crystal; space group; case; expt.; functional; lattice contribution to the thermal conductivity at 300 K, maximized over direction (Boltzmann equation, r2SCAN functional) [W/m-K]; isotopically pure average lattice thermal conductivity at 300 K (r2SCAN, BTE) [W/m-K]; τ_4ph⁻¹/τ_tot⁻¹ for heat-carrying modes (r2SCAN-BTE, T = 300 K) [%]; MFP below which phonons contribute 50% of κ_lat at 300 K (r²SCAN, BTE) [nm]; BTE-calculated LTC along the a axis at 300 K using r2SCAN [W/m-K]; b-axis lattice thermal conductivity at 300 K from the Boltzmann transport equation with r2SCAN [W/m-K]
Al2O3; R-3; temperature: 300; Al2O3 (corundum, R-3c): thermal conductivity 0.3 W/(cm K) (in the basal plane, 298 K); r²SCAN; 12.28; 12.04; 5.3; 44.1; 12.28; 12.28